Computed values

At the GGA-PBEsol level, uranium dialuminide [Fd-3m, #227] shows a density of states within about 0.2 eV of the Fermi energy of 1.769 states/eV per atom, a spin polarisation near the Fermi level of 32.94 % and a largest local magnetic moment (spin contribution) of 1.899 Bohr magnetons.

According to GGA-PBEsol, VPdGa [P63/mmc] (remark: not the ground state; doubtful) has a lowest Γ-point phonon frequency excluding acoustic modes (imaginary reported as negative) of -79.87 cm⁻¹.

At the r²SCAN level, VCo3 [I4/mmm] (on the lattice of VPd3) (remark: doubtful) shows an average nearest-neighbor distance ⟨dNN⟩ of 2.726 Å and a mean bond length between the Co site and its 12 nearest neighbours of 2.735 Å.

At the MACE-MPA-0 (machine-learned potential) level, Zn3AsCl2Br [Pm] shows a G_VRH of 12.38 GPa, a Hill-averaged Young's modulus of 31.47 GPa, a polycrystalline Poisson's ratio ν (Hill average) of 0.271, an aggregate compressional wave velocity VP of 3.331 km s⁻¹, an isotropic aggregate VS of 1.867 km s⁻¹ and a Debye temperature from elastic constants of 203.3 K.

At the MS1 level, HfZrS3 [C2/m, #12] (uniaxially strained by +0.8% along [100]) shows a calculated VBM–CBM gap of 0.00 eV.

At the MACE-MPA-0 (machine-learned potential) level, MgIrRuFeC [Pmmm, #47] (remark: not the ground state) shows a K0 of 193 GPa.

According to GGA-PBEsol, CrPt5 [Cmmm, #65] has a density of states within about 0.2 eV of the Fermi energy of 1.357 states/eV per atom, a spin polarisation near the Fermi level of 39.69 %, a largest local magnetic moment (spin contribution) of 2.436 Bohr magnetons and an orbital moment of the most magnetic element of 0.171 Bohr magnetons.

At the r²SCAN level, TaNbCo4Mo2 [P-4m2] (+1.5% biaxial strain in the (001) plane) shows an a-axis lattice constant of 4.290 Å, a lattice parameter c of 5.854 Å, a ρ of 10.81 g/cm^3, an average nearest-neighbor distance ⟨dNN⟩ of 2.589 Å, a shortest Ta–neighbor distance in the first coordination shell of 2.590 Å and a longest center-to-vertex distance in the Ta coordination polyhedron of 2.606 Å.

At the DFT-LDA level, BaMnAs [P4/nmm, #129] (remark: doubtful: it includes the strain energy of another functional's geometry) shows a formation energy per atom of -0.51 eV per atom.

According to MACE-MPA-0 (machine-learned potential), MgHg4Zn2Te7 [Imm2, #44] (remark: without LO-TO splitting) has an ω_max(Γ) of 243 cm⁻¹.

According to rVV10, CH3N3O2S [P-1, #2] (uniaxially strained by +3% along [001]) (remark: doubtful) has an electron band mass of 5.03 m_e.

At the GGA-PBEsol level, Rb2MgCdF6 [Fm-3m, #225] (ε_biax = -1% in the (001) plane) shows an electron band mass of 0.51 m_e.

According to Stillinger-Weber (force field), Zn2Hg3Te5 [I-4m2, #119] has a lowest Γ-point phonon frequency excluding acoustic modes (imaginary reported as negative) of 29.54 cm⁻¹.

At the GGA-PBEsol level, IrCo4Ag [P3m1, #156] shows a density of states within about 0.2 eV of the Fermi energy of 0.801 states/eV per atom, a spin polarisation near the Fermi level of -28.26 %, a G_VRH of 91.69 GPa, a Hill-averaged Young's modulus of 242.2 GPa, a second-order elastic constant C11 of 417.9 GPa and a second-order elastic constant C12 of 177.9 GPa.

At the GGA-PBEsol level, Al8PAs3Sb4 [C2, #5] (uniaxially strained by -1.5% along [010]) shows a hole effective mass (harmonic mean over directions) of 0.224 m_e.

At the r²SCAN level, MnAuZn6 [P4/mmm, #123] (ferromagnetic (110) sheets with alternating magnetization) shows a net magnetization of 0.00 Bohr magnetons per atom.

At the vdW-DF level, AlBiS [Cmc2_1, #36] (ε_biax = -1% in the (001) plane) shows a volume per atom of 29.2 Å³/atom.

At the HSE level, MoRuCu [I4mm, #107] shows a density of states within about 0.2 eV of the Fermi energy of 0.595 states/eV per atom and an average Fermi velocity of 3.726 10⁵ m/s.

According to GGA-PBEsol, AgGaSe2O8 [C2/m, #12] (uniaxially strained by +2.4% along [001]) has an electron band mass of 0.42 m_e.

According to r²SCAN+D3(BJ), VSeS [Pm, #6] (ferromagnetic (010) sheets with alternating magnetization) has a net magnetization of 0.00 Bohr magnetons per atom.

At the MN12-SX level, AuAlTe2 [I-42d, #122] shows a calculated minimum direct band gap of 1.225 eV.

At the r²SCAN+rVV10 level, Sn5Ge3O8 [P4mm] (P4mm order with 33% unlike pairs) shows a volume per atom of 15.8 Å³/atom.

At the GFN1-xTB (tight binding) level, Ti3HfC4 [Cmmm] (remark: without LO-TO splitting) shows an ω_max(Γ) of 664 cm⁻¹.

At the PET-OMAD-S (machine-learned potential) level, Ag2Au6InSb [C2, #5] shows a volume per atom of 18.0 Å³/atom.